DFT results

compound  space group  method  result
CePd5Al2  I4/mmm, tetragonal  DFT (r2SCAN)  average volume per atom 16.2 A^3/atom
BaSi$_{6}$  Im$\bar{3}$m, no. 229  DFT (r2SCAN)  bulk modulus B$_{0}$ 77 GPa